Calculated properties

We ran r2SCAN+rVV10 on the band of the O-C stretch of CH3 bonded to O (the 2nd highest in wavenumber of 3 such; one mode per cell) at the reacting site before the step O-H* + O-Hf(OMe)3* → (O)2Hf(OMe)2* + MeOH (earlier: Hf(OMe)4 monomer binds at O-H and loses OMe as MeOH) on amorphous SiO2 surface with 4.1 OH groups per nm² (1.5 nm² cell) (remark: such values missed their lab check in r2SCAN+rVV10; one small patch, and a learned potential made the glass) and found that its harmonic normal-mode frequency is 1141 cm⁻¹ and its harmonic frequency ω of the deuterated analog (D for H) is 1145 cm⁻¹.